Computed values

CoNi3Si8 (C2/m) (+2% biaxial strain in the (100) plane) was studied in vdW-DF-C09, where its electronic density of states near the Fermi level (within about 0.4 eV) equals 0.230 states/eV per atom, its total energy per atom referenced to zero strain equals 9.797 meV atom⁻¹ and its mean in-plane stress (negative in compression) equals 5.795 GPa. As measured, Ge (Fd-3m) has a longitudinal speed of sound of 5.18 km/s (293 K), a transverse speed of sound of 3.1 km/s (293 K) and a Debye temperature of 374 K. R8 Ge (R-3) was studied in PBE, where its polycrystalline P-wave velocity equals 4.385 km/s, its transverse elastic wave velocity in the polycrystal equals 2.639 km/s and its θ_D^el equals 311.8 K.